[PBEsol + harmonic transition-state theory on rescaled r²SCAN geometries and vibrations] Ti₂AlN (space group P6₃/mmc), Fᵢ migration, fast-diffusion direction, parallel to the (001) plane (remark: not checked against measurements; one saddle of the network is mostly a move of host atoms, with an assumed prefactor): log10 of the diffusivity in m²/s (100 °C) = -21.3, log10 of the diffusivity in m²/s (400 °C) = -14.6, log10 of the diffusivity in m²/s (800 °C) = -11.4, activation energy of diffusion (Arrhenius slope at 400 °C) = 1.13 eV, log10 of the diffusion prefactor D0 in m²/s (400 °C) = -6.1
[PBEsol at r²SCAN's lattice] monoclinic ZrO₂ (space group P2₁/c), C substitutional on O complexed with an Y substitutional on Zr, C1-symmetric defect at the 3-fold O site, q = +3: mean distance from C to 2 O neighbours (for the defect's C) = 1.316 Å
[HSE06-D3(BJ)//r²SCAN+rVV10 with a ωB97M-V cluster correction] Si(100)-2×1 with the dangling bond of every dimer atom saturated by one F, etch step F2(g) → 2 F (together on the site's own Sn), with the surface's Si-Sn parted, and Si-F formed, and Sn-F parted (the first reaction of F2 near the Sn-Si dimer bond of (*Si)2(*SiF)SnF; Sn in place of the reacting Si atom), computational cell spanning 1.18 nm² in the surface plane (remark: not checked against measurements): adsorption energy before reaction (negative if bound) = -0.03 eV, reaction energy (from the separated reactants to the product) = -6.40 eV
[LAK on r²SCAN geometries] amorphous Ga-Zn oxide (Ga:Zn = 1:5), Zn atom (bonded to 5 O; 2.71 Å from the defect) at interstitial H (charge +1; as a hydroxyl; nearest metals Ga at 2.4 Å, Zn at 2.4 Å, Zn at 2.5 Å, Ga at 2.6 Å and Zn at 2.7 Å) (remark: such values missed their lab check; a learned potential made the glass): quadrupole coupling C_Q of ⁶⁷Zn = -11.7 MHz
[HISS] a Si dangling bond (backed by two Si and one O) with added OH near the interface of SiO2 on Si(001), 1.3 Å into the Si from interface 1 (remark: one site in one model; shallow levels aren't counted; a lower structure may be missing; its depth differs with its charge): stable charge across the gap of Si = 0.00 e
[RPBE//rev-vdW-DF2] the reaction Rh(CH3C(O)CHC(CH2)O)(cod)* → Rh(cod)* + CH3C(O)CHC(CH2)O* on Rh(100), cod: 1,5-cyclooctadiene (remark: a bond is so stretched that an adsorbate may be little more than its pieces; the saddle has no imaginary mode on a rigid slab; the barrier may be too low, as DFT didn't follow the whole path): activation barrier from the adsorbed reactant = 0.48 eV
[HSE06-D3(BJ)//r²SCAN+rVV10] clean CaO(100), reaction CaCl2(NH3)2* + 2 H* (on O) → Ca vacancy holding 2 H + CaCl2(NH3)2(g) at a top Ca atom (originally bonded to 5 O), simulation cell with a 1.37 nm² cross-section parallel to the surface (remark: not checked against measurements; a state may be metastable): desorption energy of the etch product = 3.52 eV
[r2SCAN] HfO2 (space group Pca21), polar orthorhombic structure, axes b < c < a, in shear on (001) along [100], other stresses relaxed: strain normal to the plane (at 1.4% shear strain) = 0.0 %, strain normal to the plane (at 3.5% shear strain) = 0.1 %, strain normal to the plane (at 5.2% shear strain) = 0.2 %, strain normal to the plane (at 6.1% shear strain) = 0.2 %, strain normal to the plane (at 7% shear strain) = 0.3 %, strain normal to the plane (at 7.4% shear strain) = 0.4 %
[r2SCAN] cuprite (Cu₂O), Cl substitutional on O complexed with a H interstitial, charge 0, atom: Cl with 5 Cu at 2.19 to 2.77 Å, part of the defect: Bader charge of Cl (ground state) = -0.65 e
[r2SCAN] a-InGaZnO (In:Ga:Zn = 3:2:1), O atom (bonded to 2 In and 1 Ga; 3.36 Å from the defect) at an O vacancy holding two H (charge 0; as two H on metals; the missing O was bonded to 2 In, 1 Ga and 1 Zn; nearest metals Zn at 1.7 Å, Ga at 2.0 Å, In at 2.8 Å, In at 2.8 Å and In at 3.2 Å) (remark: not checked against measurements; a learned potential made the glass; includes a lasting rearrangement of the glass; with the core hole its sign may differ): initial-state O 1s binding-energy shift (relative to its element's mean in the defect-free film) = 0.18 eV, initial-state O 1s binding-energy shift (relative to the same atom without the defect) = 0.10 eV
[PBE0-D3(BJ)//ωB97X-D3(BJ)] gas-phase ion-pair formation e⁻ + Sc(SMe)3 → Sc(SMe)2⁺ + SMe⁻ + e⁻ (remark: not checked against measurements): thermochemical threshold energy at 0 K = 8.04 eV
[rev-vdW-DF2] bond scission of adsorbed Al(CH₃)I that gives Al(CH₃)* and I* on copper (111) (remark: this method puts whole depositions too far uphill; a bond is so stretched that an adsorbate may be little more than its pieces): reaction energy (each species adsorbed separately) = -0.03 eV
[r²SCAN+rVV10 on rev-vdW-DF2 geometries] bare WC(0001), ending in W, ordered monolayer of the phosphonic acid C6H7O3P (R-PO(OH)2 → RPO3H* + ½ H2, R = phenyl), grafting density 3.42 molecules/nm², 1 per simulation cell (remark: not checked against measurements): reaction energy per molecule (from the uncoated surface and the gas, negative if favourable) = -2.96 eV, work function of the uncoated surface = 5.14 eV
[binary-encounter-Bethe (BEB) theory on G0W0 levels//ωB97X-D3(BJ)] gaseous BMe2(SiCl3), name: dimethyl(trichlorosilyl)borane (remark: not checked against measurements): electron-impact ionization rate coefficient (Maxwellian electrons, kT = 2 eV) = 3.6e-16 m³/s, electron-impact ionization rate coefficient (Maxwellian electrons, kT = 3 eV) = 3.6e-15 m³/s, electron-impact ionization rate coefficient (Maxwellian electrons, kT = 5 eV) = 2.7e-14 m³/s, electron-impact ionization rate coefficient (Maxwellian electrons, kT = 10 eV) = 1.5e-13 m³/s
[r2SCAN] normal-density amorphous SiO₂ prepared by bond switching with a single La interstitial, defect charge +1, E_F at mid-gap, mean over cells (lowest-energy site in each) (remark: not checked against measurements; the glass is a bond-switching model): solution energy (against bulk La) = -1.46 eV, solution energy (against a free La atom) = -5.39 eV
[LAK on r²SCAN geometries] a-InGaZnO (In:Ga:Zn = 1:2:1), O atom (bonded to 2 In and 2 Ga at 1.88 to 2.30 Å), melt-quench model no. 7, without defects (remark: such values missed their lab check; a learned potential made the glass): quadrupole coupling C_Q of ¹⁷O = -2.82 MHz
[r²SCAN with semicore states] a-InZnO (In:Zn = 1:2), Zn atom (bonded to 5 O at 2.03 to 2.25 Å), melt-quench model no. 4, without defects (remark: such values missed their lab check; a learned potential made the glass): quadrupole coupling C_Q of ⁶⁷Zn = -11.9 MHz
[DD-r²SCAN] Si2N2O (space group Cmc21), Al on Si's site next to N on O's site, in its lowest form at each charge (remark: the pair may not be bound; not checked against measurements): transition level above valence band (-1/-2) = 4.55 eV, pressure coefficient of the transition level's height above the valence band (-1/-2) = 3 meV/GPa, pressure coefficient of the transition level's depth below the conduction band (-1/-2) = 60 meV/GPa
[r²SCAN on r²SCAN+rVV10 geometries] NH-terminated TiN(111) (1 ML of NH on the sites of the next N layer), Al atom (bonded to 3 Cl, and to N of the surface) of intact adsorbed AlCl3, areal coverage of 1.08 per square nanometer (remark: an idealized termination; a bond of the surface opens): Bader charge of Al (ground state) = 2.39 e, Bader charge of Al (with the core hole, counting its charge) = 2.53 e, adsorbate's gain of Bader electrons with the core hole (which overstates the charge transfer) = 0.49
[HSE06] C (space group Fd3̄m), substitutional B dopant complexed with a H interstitial, μ_tot(q = 0) = 0 μB, μ_tot(q = -1) = 1 μB (remark: the pair isn't bound at some charges): mass-weighted displacement ΔQ between the charge states (0/-1) = 2.47 amu^½ Å, largest displacement of an atom between the charge states (0/-1) = 1.19 Å
[DD-RSH-CAM] Ge₄SeS₃ (space group P1̄), Cr interstitial, ordered alloy (remark: a lower state may be missing; a less sure level; may be too deep; less sure for a partly filled d or f shell; this method missed its lab check): transition level above valence band (+1/0) = 1.20 eV, transition level below conduction band (+1/0) = 0.38 eV
[r²SCAN+rVV10] initially bare C-type (bixbyite) In₂O₃(111) after 2-for-1 substitution of F for O at 3.4 O sites per square nanometer, simulation cell with a 1.78 nm² cross-section parallel to the surface: highest occupied level of the slab's upper half (relative to vacuum) = -7.55 eV, lowest unoccupied level of the slab's upper half (relative to vacuum) = -5.69 eV
[PBEsol ΔSCF on HSE06 geometries] m-phase HfO₂(001) on an amorphous SiO₂ layer, Si atom (bonded to 3 O at 1.61 to 1.67 Å and 1 Si at 2.47 Å; 1.3 Å from the defect's centre; 5.0 Å into the amorphous SiO2 from the interface) at an O vacancy (charge 0; 4.9 Å into the amorphous SiO2 from the interface) in a stack (remark: atoms' shifts narrowly missed their lab check; one small model of the interface; the frozen core made Si's shifts 12% too large in test molecules): core-level Si 2p binding-energy shift (relative to the same atom without the defect) = -0.48 eV, initial-state part of the Si 2p shift (relative to the same atom without the defect) = 0.02 eV, final-state (screening) part of the Si 2p shift (relative to the same atom without the defect) = -0.50 eV
[r2SCAN] polar orthorhombic (Pca21) ZrO2 with La on 6.25% of the cation sites and H on 3.12% of the anion sites, stress-free, one quasi-random Zr30La2O62H2 cell, uniform polarization reversal through the tetragonal structure (remark: not checked against measurements): switching barrier = 49.7 meV per formula unit, energy of the reversed state relative to the start, with the dopants left in place = 34.9 meV per formula unit, spontaneous polarization (half the charge switched along c) = 45.5 μC/cm²
[rev-vdW-DF2//r²SCAN+rVV10] otherwise bare InP(001)-(2×4) with surface heterodimers, reaction H2(g) + Cl* → H* + HCl(g) (exchange with a surface group; the molecule's H atom bonds to the surface group's Cl atom, and the rest of the molecule stays on the surface) at a surface In atom, H on an adjacent P, 2.77 nm² surface cell (remark: not checked against measurements): activation barrier (from the adsorbed state) = 1.38 eV, transition-state energy (relative to the separated reactants) = 1.33 eV, reverse barrier (from the adsorbed products) = 0.35 eV, overall barrier (largest rise from any state to a later one, desorption included) = 1.38 eV
[transition-state theory on RPBE//r²SCAN+rVV10] otherwise adsorbate-free InN(112̄0) surface, reaction NH3(g) + CH3* → NH2* + CH4(g) (exchange with a surface group; the molecule's H atom bonds to the surface group's C atom, and the rest of the molecule stays on the surface) at a surface In atom, H on an adjacent N, 1.40 nm² surface cell (remark: not checked against measurements): log10 of the rate of crossing the barrier in s⁻¹ (from the gas at 1 Torr, per free site, 400 °C) = -4.3, log10 of the rate of crossing the barrier in s⁻¹ (from the gas at 1 Torr, per free site, 550 °C) = -3.2, log10 of the rate of crossing the barrier in s⁻¹ (from the gas at 1 Torr, per free site, 700 °C) = -2.4, log10 of the rate constant of crossing the barrier in s⁻¹ (from the adsorbed state, 400 °C) = 0.9, log10 of the rate constant of crossing the barrier in s⁻¹ (from the adsorbed state, 550 °C) = 3.1, log10 of the rate constant of crossing the barrier in s⁻¹ (from the adsorbed state, 700 °C) = 4.6
[r²SCAN+rVV10] rearranged configuration of a-SiO₂ with free surface OH after HCl adsorption at 2.8 molecules/nm², simulation cell with a 1.45 nm² cross-section parallel to the surface (remark: a rebuilt layer, which a real surface needn't reach; one patch of a glass that a learned potential made): mean Bader charge (added H bonded to 1 O) = 0.64 e, mean H-O bond length (added H bonded to 1 O) = 0.972 Å
[rev-vdW-DF2] CH₃NHCH₂* dissociation to CH₃NHCH* + H* on the CoSi₂(110) surface exposing both Co and Si (remark: this method missed its lab check; the barrier may be too low, as DFT didn't follow the whole path): activation barrier from the adsorbed reactant = 1.15 eV
[transition-state theory with Eckart tunneling on PW6B95-D3(BJ)//ωB97X-D3(BJ)] ReCl₄ + CH₃Cl abstraction channel of the gas-phase ReCl₅ + CH₃ reaction (remark: not checked against measurements; strong spin-orbit coupling is left out): log10 of the rate constant in cm³ molecule⁻¹ s⁻¹ (100 °C, high-pressure limit) = -11.7, log10 of the rate constant in cm³ molecule⁻¹ s⁻¹ (200 °C, high-pressure limit) = -11.7, log10 of the rate constant in cm³ molecule⁻¹ s⁻¹ (300 °C, high-pressure limit) = -11.7, log10 of the rate constant in cm³ molecule⁻¹ s⁻¹ (400 °C, high-pressure limit) = -11.7
[r²SCAN+rVV10//rev-vdW-DF2] BHI2 adsorbed on Mo(111) (remark: the same calculation in rev-vdW-DF2 missed its lab check on binding energies; some starts fell apart, so it may be short-lived): harmonic free energy of adsorption at 10 Pa (200 °C) = -0.26 eV, harmonic free energy of adsorption at 10 Pa (300 °C) = 0.00 eV, harmonic free energy of adsorption at 10 Pa (400 °C) = 0.24 eV
[optB88-vdW//rev-vdW-DF2] reaction TiCpCl3* + Si* → TiCpCl2* + SiCl* on Si-terminated TiSi(210) (axes b < c < a) (remark: the same calculation in rev-vdW-DF2 missed its lab check; the saddle is only one stage's, and another may be higher; DFT didn't follow the whole path): activation barrier from the separately adsorbed reactants = 0.63 eV
[HSE06] wurtzite ZnO (space group P63mc), Cu on Zn's site next to In on Zn's site, charge +1, spin 1/2, about C1 symmetry: net spin on all the Cu atoms = 0.79 electrons, net spin on all the In atoms = 0.00 electrons, net spin on all the O atoms = 0.20 electrons, net spin on all the Zn atoms = 0.01 electrons